Computed values

bare Ru(0001) as against amorphous Al₂O₃ with 7.2 × 10¹⁴ OH/cm², initial uptake of isopropoxodimethylaluminium after the inhibitor aniline (100 Pa; a full layer wherever it stays), precursor at 10 Pa
functional: transition-state theory on optB88-vdW//r2SCAN+rVV10 (no better than guessing on published processes)
remark: r2SCAN+rVV10 missed its lab check on sticking probabilities; first steps on ideal surfaces, not a film's selectivity; one patch of a glass that a learned potential made; the slab has a lower form; this approach missed its lab check on selectivity; uptake on Ru(0001) may be too high
orders of magnitude by which uptake on Ru(0001) is faster than on Al₂O₃ at 150 °C: 0.0